When cubic PtAs₂ (100) on orthorhombic Ba₃P₄ (100), fit 2 is calculated with r2SCAN+rVV10 with HSE06 band edges, the conduction offset (film less substrate) is -0.332 eV.
We ran r2SCAN+rVV10 with HSE06 band edges on I4/mmm Ba2ZnN2(001) on Pca21 PtGeSe(010) and found that its valence offset (film less substrate) is 0.395 eV and its conduction offset (film less substrate) is 0.682 eV.
We ran r2SCAN+rVV10 with HSE06 band edges on trigonal CaZn₂P₂ (0001) on cubic Si (110), fit 4 and found that its valence offset (film less substrate) is 0.0472 eV and its conduction offset (film less substrate) is 0.428 eV.
We ran r2SCAN+rVV10 on the tetragonal Mo₂N (101)/monoclinic ScAl₃N₄ (010) [wurtzite (11-20)] interface and found that its shortest distance across is 1.98 Å and its interface dipole is 0.444 eV.
When Pnnm OsSb2(101) on P3121 BiPO4(10-10) is calculated with r2SCAN+rVV10, the shortest distance across is 2.10 Å.
We ran r2SCAN+rVV10 on the cubic Pt (111)/tetragonal Mo₅Si₃ (110) interface and found that its work of separation is 5.01 J/m², its shortest distance across is 2.46 Å and its contact potential is 1.29 eV.
We ran r2SCAN+rVV10 with HSE06 band edges on P63/mmc Mg(10-11) on Pnma Ca2Si(001) (remark: this method failed a lab check: a barrier's change between two metals on one substrate) and found that its electron barrier is 0.286 eV and its hole barrier is 0.391 eV.
When Fm-3m HoN(100) on P63/mmc WSe2(0001) is calculated with r2SCAN+rVV10 with HSE06 band edges (remark: 4f levels left out), the valence offset (film less substrate) is 0.860 eV and the conduction offset (film less substrate) is 0.274 eV.
When tetragonal Ca₄Sb₂O (001) on cubic MgO (100) is calculated with r2SCAN+rVV10 with HSE06 band edges, the valence offset (film less substrate) is 3.10 eV and the conduction offset (film less substrate) is -2.22 eV.
When I4/mmm Gd2BiO2(001) on F-43m CdTe(110) is calculated with r2SCAN+rVV10 with HSE06 band edges (remark: this method failed a lab check: a barrier's change between two metals on one substrate; 4f levels left out), the electron barrier is 0.651 eV and the hole barrier is 0.640 eV.
We ran HSE06 + SOC on the interface of Al₀.₃₇₅Ga₀.₆₂₅Sb with InAs₀.₉₃₇₅Sb₀.₀₆₂₅, (001) orientation, at the in-plane lattice constant of In₀.₉₃₇₅Al₀.₀₆₂₅As and found that its electron barrier from the first layer into the second is -1.22 eV, its hole barrier from the first layer into the second is 0.380 eV, its computed first layer's gap is 1.05 eV and its computed second layer's gap is 0.215 eV.
We ran r2SCAN+rVV10 on Fm-3m VN(100) on R-3m CdCN2(01-12) (remark: this method failed a lab check: work of separation) and found that its work of separation is 0.861 J/m².
When the cubic ZnSe (100)/monoclinic CaAl₄O₇ (100) interface is calculated with r2SCAN+rVV10, the work of separation is 0.709 J/m², the shortest distance across is 1.97 Å and the interface dipole is 1.38 eV.
We ran r2SCAN+rVV10 on the cubic TaN (100)/tetragonal ZrS (001) interface and found that its work of separation is 1.30 J/m², its shortest distance across is 2.14 Å and its contact potential is -0.573 eV.
We ran r2SCAN+rVV10 with HSE06 band edges on monolayer PtSeS stacked on monolayer HfSeS (remark: this method failed a lab check: barrier for holes) and found that its hole barrier from the lower sheet into the upper is 0.571 eV.
When the cubic Au (110)/monoclinic PrNbO₄ (010) interface, fit 3 is calculated with r2SCAN+rVV10 (remark: this method failed a lab check: work of separation), the work of separation is 0.707 J/m².
When F-43m YPtSb(100) on Pm-3m BaSnO3(100) is calculated with r2SCAN+rVV10, the work of separation is 1.87 J/m², the shortest distance across is 2.20 Å and the interface dipole is 0.247 eV.
When 1L-TiS₃ in contact with VS₂ is calculated with r2SCAN+rVV10, the unrelaxed work of separation is 0.309 J/m², the spacing is 3.29 Å, the work function of the contact is 5.67 eV and the change of vacuum level on adding the sheet is -0.139 eV.
When CdZnGe2P4 (I-4) is calculated with DFT-r2SCAN, the volume is 21.2 Å³/atom.
When orthorhombic Si₂CN₄ (100) on cubic ZnTe (110) is calculated with r2SCAN+rVV10 with HSE06 band edges, the valence offset (film less substrate) is -1.29 eV and the conduction offset (film less substrate) is 2.44 eV.
We ran r2SCAN+rVV10 with HSE06 band edges on P4mm PbTiO3(100) on F-43m ZnSe(110) and found that its valence offset (film less substrate) is -0.628 eV and its conduction offset (film less substrate) is -0.112 eV.
When the hexagonal K₃P (10-10)/rhombohedral MgAl₂Se₄ (0001) interface is calculated with r2SCAN+rVV10, the work of separation is 0.179 J/m², the shortest distance across is 3.27 Å and the interface dipole is -1.21 eV.
When CdBaS₂ (Pnma, orthorhombic) is calculated with DFT-HSE06, the computed band gap is 2.64 eV.
When the tetragonal PdHg (111)/cubic CdSe (110) interface is calculated with r2SCAN+rVV10 (remark: this method failed a lab check: work of separation), the work of separation is 1.16 J/m².
We ran a dielectric-dependent hybrid + SOC on the interface of Ba₀.₅Pb₀.₅Hf₀.₂₅Ti₀.₇₅O₃ with PbSn₀.₂₅Ti₀.₇₅O₃, (001) orientation, at the in-plane lattice constant of BiSc₀.₇₅In₀.₂₅O₃ (remark: this method failed a lab check: barrier for electrons) and found that its electron barrier from the first layer into the second is 0.0397 eV.
We ran r2SCAN+rVV10 with HSE06 band edges on monoclinic La₂Si₂O₇ (011) on orthorhombic ZnSiN₂ (010) and found that its valence offset (film less substrate) is -0.588 eV and its conduction offset (film less substrate) is 1.48 eV.
We ran DFT-r2SCAN on ZnTe (110) contacted by YSb and found that its interface energy is -0.598 J/m².
When Fm-3m TiN(100) on I-42d CuBSe2(110) is calculated with r2SCAN+rVV10 (remark: this method failed a lab check: work of separation), the work of separation is 0.519 J/m².
We ran DFT-r2SCAN on Ca on amorphous Al2O3 (remark: a learned potential made the glass) and found that its work function of the parted electrode is 2.81 eV.
When BaPuO₃ (barium plutonate) (Pm-3m, cubic) is calculated with DFT-r2SCAN (remark: the crystal is unstable), the energy given off on taking up solid Mg is 1.84 eV per Mg atom.
When the cubic Ni (111)/hexagonal WS₂ (0001) interface is calculated with r2SCAN+rVV10 (remark: this method failed a lab check: work of separation), the work of separation is 1.11 J/m².
When the trigonal BaZnO₂ (01-12)/cubic BaSnO₃ (100) interface, fit 2 is calculated with r2SCAN+rVV10, the work of separation is 1.94 J/m², the shortest distance across is 2.00 Å and the interface dipole is -0.702 eV.